Q: What does DFT (LDA) give for AuCu2 in P-3m1 (-2% uniaxial strain along [0001])?
A: The lowest Γ-point phonon frequency excluding acoustic modes (imaginary reported as negative) is 84.72 1/cm.

Task: estimate the PET-MAD-S 1.6 (machine-learned potential) result for HfNbN₂ in Cm (under biaxial strain of +1% in the (001) plane).
Answer: E_strain 3.508 meV atom⁻¹ and average in-plane stress (σxx + σyy)/2 (tensile > 0) 4.853 GPa

Q: What does AM05 give for rhombohedral KNbO₃ in R3m (remark: doubtful)?
A: The hole effective mass (harmonic mean over directions) is 1.741 m0.

Task: estimate the DFT-PBEsol result for ordered GaP₀.₅As₀.₅ in R3m (in the In₂PAs lattice).
Answer: lowest Γ-point phonon frequency excluding acoustic modes (imaginary reported as negative) 74.87 1/cm

Q: What does DFT (LDA) give for Bi₃InS₃Se₃ in R3m (under biaxial strain of -2% in the (001) plane)?
A: The theoretical direct band gap is 0.570 eV.

Task: estimate the DFT-PBEsol result for ordered Ta₀.₅Nb₀.₅N in Pmm2 (under biaxial strain of +2% in the (001) plane).
Answer: maximum distance from Ta to its first-shell neighbors 2.245 Å and strain component in the direction normal to (001) -1.055 %

Q: What does DFT-PBEsol give for Ge₂BiSbTe₅ in P1 (P1 chemical order, 56% hetero-pairs)?
A: The relative energy E_rel (reference: Cm ordering) is -3.053 meV atom⁻¹.

Q: What does r²SCAN+rVV10 give for PbCdSSe in R3m (ε_biax = +3% in the (0001) plane, all other strains zero)?
A: The hole effective mass (harmonic mean over directions) is 0.588 m0, the E_strain is 15.65 meV atom⁻¹ and the average in-plane stress (σxx + σyy)/2 (tensile > 0) is 3.251 GPa.

Q: What does rVV10 give for WMoTe4 in Pmmn (-1.5% uniaxial strain along [001]) (remark: doubtful)?
A: The hole effective mass (harmonic mean over directions) is 0.668 m0.

Q: What does LAK give for SrSbP in P4/nmm (under biaxial strain of +2.4% in the (001) plane)?
A: The volume per atom is 31.4 A^3/atom.

Q: What does PBE+D3 give for ordered ZnS₀.₅Se₀.₅ in P3m1?
A: The average electron effective mass is 0.13 m0.

Q: What does DFT-PBE give for MgCo6Ga6 in P6/mmm?
A: The largest local magnetic moment (spin contribution) is 0.690 μ_B.